First-principles data

Within r2SCAN+rVV10, Ba6Bi2AsN (P21/c) is found to have a hole mass (normal to the ab plane) of 0.73 m_e, a hole mass (along b) of 1.1 m_e and a hole mass (along a) of 1.3 m_e.
The 119Sn Mössbauer spectrum of NiPdAuSn (F$\bar{4}$3m, no. 216) was studied in r²SCAN, where its isomer shift against CaSnO3 or SnO2 (Sn) equals 1.49 mm/s and its quadrupole splitting (Sn) equals 0.00 mm/s.
Within r2SCAN+U+rVV10, Na$_{6}$TiBr$_{8}$ (R$\bar{3}$m, no. 166) is found to have a nearest neighbours (Ti–Br) of 2.75 Å and a nearest neighbours (Na–Br) of 2.93 Å.
Y3Ag4Ge4 (Immm) was studied in r²SCAN, where its states at the Fermi level per eV per atom of its element (Y 4d) equals 0.38, its states at the Fermi level per eV per atom of its element (Ag 4d) equals 0.054, its states at the Fermi level per eV per atom of its element (Ge 4s) equals 0.015 and its states at the Fermi level per eV per atom of its element (Ge 4p) equals 0.19.
Within r2SCAN+SOC, SrLaCuS$_{3}$ (Cmcm, no. 63) is found to have a valence spin splitting of 0.00 meV, a valence spin splitting coefficient α of 0.00 eV Å, a conduction spin splitting of 0.00 meV and a conduction spin splitting coefficient α of 0.00 eV Å.
yttrium manganese aluminum germanide (YMn6AlGe5) (P-6m2, no. 187) was studied in r²SCAN, where its states at the Fermi level per eV per atom of its element (Y 4d) equals 0.51, its states at the Fermi level per eV per atom of its element (Mn 3d) equals 0.66, its states at the Fermi level per eV per atom of its element (Al 3p) equals 0.14, its states at the Fermi level per eV per atom of its element (Ge 4s) equals 0.022 and its states at the Fermi level per eV per atom of its element (Ge 4p) equals 0.21.
rutile HfO$_{2}$ was studied in r²SCAN, where its field gradient Vzz (Hf) equals 16.4 ×10²¹ V/m², its field gradient's asymmetry (Hf) equals 0.72, its quadrupole coupling size (Hf) equals 1337 MHz, its highest NQR line (Hf) equals 271 MHz, its field gradient Vzz (O) equals -1.79 ×10²¹ V/m² and its field gradient's asymmetry (O) equals 0.27.
Within r²SCAN, Y3IrAl3Sn2 (P-62m) is found to have a plasma frequency of 2.99 eV, a rms Fermi velocity of 5.57 ×10⁵ m/s, a resistivity times mean free path of 31.5 ×10⁻¹⁶ Ω m², a lowest plasma frequency of 2.88 eV, a highest plasma frequency of 3.18 eV and a resistivity times mean free path along best axis of 24.8 ×10⁻¹⁶ Ω m².
Sr$_{2}$Rh$_{12}$P$_{7}$ (P$\bar{3}$, no. 147) was studied in r²SCAN, where its volume equals 14.7 Å³ per atom.
Ba2Mg6AgGa (R-3m) was studied in r²SCAN, where its interband ε2 (3 eV) equals 7.8 and its interband ε2 (5 eV) equals 2.2.
Within r2SCAN+rVV10 shifted to the HSE06 gap, Mg4CdTe5 (P3m1) is found to have a refractive index at long wavelengths of 2.33, an electronic permittivity of 5.45, a refractive index at 589 nm of 2.50, a birefringence at long wavelengths of 0.013, a birefringence at 589 nm of 0.001 and an onset of direct absorption at 1 per μm of 2.50 eV.
NiAs-type RhTe was studied in r²SCAN, where its absorption of a small sphere in water (400 to 700 nm) equals 28 μm²/μm³ and its absorption of a small sphere in water (700 to 1350 nm) equals 4.8 μm²/μm³.
Within r²SCAN, shannonite (Pb$_{2}$O(CO$_{3}$)) is found to have an electron mass (along c) of 0.75 m_e, an electron mass (along a) of 1.0 m_e and an electron mass (along b) of 1.6 m_e.
LiIrIn$_{2}$ (Fm$\bar{3}$m, no. 225) was studied in r²SCAN, where its reflectance (450 nm) equals 38 %, its reflectance (550 nm) equals 41 %, its reflectance (633 nm) equals 41 % and its reflectance (650 nm) equals 43 %.
HfTi$_{2}$IrAu$_{2}$Al$_{3}$ (Amm2, no. 38) was studied in r²SCAN, where its plasma frequency equals 2.56 eV, its rms Fermi velocity equals 2.80 ×10⁵ m/s, its resistivity times mean free path equals 23.4 ×10⁻¹⁶ Ω m², its lowest plasma frequency equals 1.89 eV, its highest plasma frequency equals 3.51 eV and its resistivity times mean free path along best axis equals 12.1 ×10⁻¹⁶ Ω m².
Within r2SCAN+U, BaLaNiNbO$_{6}$ (P1, no. 1) is found to have a log moment slope with log volume of 0.00 and a hydrostatic bulk modulus of 151 GPa.